GGA-PBEsol run on orthorhombic YScGe2 (yttrium scandium germanide) (No. 38) finished: lowest optical phonon at the zone centre (negative if imaginary) = 112.0 cm⁻¹, electron-phonon coupling constant λ = 0.267, electrons' mean free path at 300 K = 7.765 nm